First-principles data

Calculations on an O atom (bonded to 3 In and 1 Zn at 2.15 to 2.33 Å) in amorphous 5:1:6 indium-gallium-zinc oxide (defect-free, melt-quenched sample 5) with HSE06 on r2SCAN geometries (remark: such values missed their lab check; a learned potential made the glass) yield a ¹⁷O C_Q of 3.78 MHz.
With LAK on r2SCAN geometries, we obtain for an O atom (bonded to 3 Ga; 2.96 Å from the defect) at an O vacancy (charge 0; the missing O was bonded to 4 Ga; nearest metals Ga at 1.2 Å, Ga at 1.7 Å, Ga at 2.2 Å, Ga at 2.5 Å and Ga at 3.5 Å) in amorphous Ga2O3 (remark: such values missed their lab check; a learned potential made the glass) a ¹⁷O C_Q of 4.20 MHz.